[MS-B86bl] tetragonal Hf1 Ru1 Sc4(110) [P4/mmm], slab thickness = 9.0 Å (remark: doubtful: it includes the strain energy of another functional's geometry): surface energy per unit area = 1.41 J/m^2
[r²SCAN+rVV10] delta-strontium metasilicate, K-for-Sr substitution (site 3 of 3), on 1 of 6 sublattice sites: ΔE_sub = 5.12 eV
[LDA] 1T-niobium(IV) telluride [P-3m1], 2D sheet, layer count 4: N(E) within ~0.2 eV of EF = 0.642 states/eV per atom
[r²SCAN+D3(BJ)] monoclinic Be2 Cd2 S7 Zn3 [Cm], neutral Zn antisite on the Be site (site 1 of 2), pure-element reservoirs, 42-atom supercell: E_form = 0.29 eV
[HSEsol] orthorhombic Mo1 Ta3 W2 [Cmmm], Ag-for-Mo substitution, 25% Ag substitution: N(E) within ~0.4 eV of EF = 0.510 states/eV per atom
[PBEsol+DMFT] tetragonal Co2 Cu1 Pt3(101) [P4/mmm], slab thickness = 7.8 Å: theoretical band gap = 0.00 eV
[PBEsol+U+D3] tetragonal Bi1 Cu2 La1 O2 Se2 [P4mm]: theoretical largest energy gap near the Fermi level = 0.275 eV, theoretical E_gap (HOMO-LUMO) = 0.275 eV
[LDA] tetragonal In4 Sb1 Te3(100) [I4/mmm], slab thickness = 12.3 Å: work function = 4.64 eV